Q: What does ωB97M-V//r2SCAN+rVV10 give for the reaction Zr(SCH3)2* + CH3SH(g) → Zr(SCH3)3* + H* (on O) at a top Zr atom (originally bonded to 6 O) on clean (-111)-oriented slab of monoclinic ZrO2 (1.33 nm² cell) (remark: not checked against measurements; a state may be metastable)?
A: The reaction energy ΔE for taking up the ligand is 0.25 eV.

Task: estimate the HSE06-D3(BJ)//r2SCAN+rVV10 result for the reaction Ga(NH3)* + NH3(g) → Ga(NH3)2* at the added Ga atom (originally bonded to 6 F) on GaF3(01-12) with a single extra GaF3 formula unit (2.01 nm² cell) (remark: not checked against measurements; a state may be metastable).
Answer: reaction energy ΔE for taking up the ligand -1.57 eV